DFT results

S4Se6Sn4Ti in P3m1, #156, external pressure of 1 GPa | rVV10 | volume: 24.2 Å³/atom
Ga2ZnZr in P4/mmm, #123, external pressure of 1.5 GPa | DFT (LDA) | density of states within about 0.2 eV of the Fermi level: 0.223 states/eV per atom | mean Fermi velocity: 9.596 10⁵ m/s
AgAl3As2Se2 in P-4m2, #115 | r²SCAN+SOC | volume: 23.8 Å³/atom
Mo2NbP4Ta in Amm2, #38 | PET-OMat-S (machine-learned potential) | shear modulus (Hill average): 125.2 GPa | Young's modulus (Hill average): 309.4 GPa | Poisson's ratio (Hill average): 0.236 | longitudinal speed of sound in a polycrystal: 6.720 km/s | transverse speed of sound in a polycrystal: 3.951 km/s | elastic Debye temperature: 525.6 K
Ba2NSbZn in P4/mmm, #123 | optB88-vdW | volume: 29.0 Å³/atom
HfPt2TiW2 in Imm2, #44 | PET-OMat-S (machine-learned potential) | volume: 17.4 Å³/atom
BaGe2F6 in Immm | DFT (r2SCAN) | volume: 16.9 Å³/atom
OPRhY in P4/nmm, #129 | rSCAN | density of states within about 0.2 eV of the Fermi level: 0.488 states/eV per atom